Formula, Symmetry, Functional, Result, experiment
Ag4SbSe4, C2/m, r2SCAN+rVV10, ⟨V_Bader⟩(Ag) 19.8 Å^3; ⟨V_Bader⟩(Sb) 21.0 Å^3; ⟨V_Bader⟩(Se) 25.0 Å^3, -
Br12CoLa7, "R-3, rhombohedral", r2SCAN+rVV10, shortest La–Co bond length 2.78 Å; shortest La–Br bond length 3.03 Å, -
I6LiNaSn2, "R3, rhombohedral", r2SCAN+rVV10, shortest Li–I bond length 2.97 Å; shortest Na–I bond length 3.11 Å; shortest Sn–I bond length 3.13 Å, -
SrSn3Br8, R-3m, r2SCAN+rVV10, formation enthalpy -1.18 eV atom⁻¹, -
K3La2ScTe6, "C2/m, monoclinic", r2SCAN+rVV10, formation enthalpy -1.64 eV atom⁻¹, -
Tl2TbDyS4, P2/m, r2SCAN+rVV10, "effective mass of holes along c* 0.20 m0; hole eff. mass (b direction) 0.59 m0; a-axis hole mass mh,a 0.59 m0", -
Ba6Ga4O15Sc2, "P2/c, monoclinic", r²SCAN, formation enthalpy -2.88 eV atom⁻¹, -
InO4Ta, "C2/m, monoclinic", r²SCAN, pressure derivative of the band gap 50.8 meV/GPa; calculated volume deformation potential of the band gap aV -8.93 eV; calculated logarithmic volume derivative of the minimum direct bandgap -9.01 eV; bulk modulus of elasticity 176 GPa, "InO4Ta (wolframite, P2/c): bulk modulus = 179 GPa"